PbSnSeTe in C2, no. 5 was studied in r²SCAN, where its energy of mixing from Pb2SeTe and Sn2SeTe in the Pmm2 structure equals 0.859 meV/atom.
Pb3SnSe2Te2 in Fmm2, no. 42 was studied in B3LYP, where its energy of mixing from Pb2SeTe and Sn2SeTe in the Pmm2 structure equals -2.280 meV/atom.